{"compound": "InSbTe3", "space_group": "#10", "method": "HSE", "calculated band gap [eV]": 0.0}
{"compound": "C2NOZr4", "space_group": "#65", "method": "r²SCAN", "calculated band gap [eV]": 0.0}
{"compound": "Hf4N7TiZr2", "space_group": "#160", "system": "C_N (site 4 of 7), 14.3% C substitution", "method": "r²SCAN", "remark": "doubtful", "lattice constant c [Å]": 54.67}
{"compound": "zinc-blende GeSi", "system": "Ni_Si, 1/27 substitution", "method": "r2SCAN+rVV10", "remark": "doubtful", "net spin moment of the cell [μB]": 0.250, "largest spin moment on one atom [μB]": 0.092}
{"compound": "InPtY2", "space_group": "#123", "system": "(110) facet, 12.5 Å thick film", "method": "optB88-vdW", "calculated band gap [eV]": 0.0}
{"compound": "AlAs4In7P4", "space_group": "#6", "system": "Al_P⁰ (site 3 of 4), 32 atoms per supercell, pure elements as reference", "method": "GGA-PBEsol", "remark": "doubtful", "defect formation energy [eV]": 2.1}
{"compound": "CrIr3", "space_group": "Pm-3m", "system": "Au substituting for Ir, 1 in 24", "method": "r²SCAN", "lattice constant a [Å]": 3.815, "mean distance from the doped site to its 12 nearest neighbours [Å]": 2.740, "change in volume per atom [%]": 0.734}
{"compound": "BiCa2Sb", "space_group": "#160", "system": "(11-20) facet, 9.8 Å thick film", "method": "GGA-PBEsol", "density of states within about 0.2 eV of the Fermi level [states/eV per atom]": 0.470}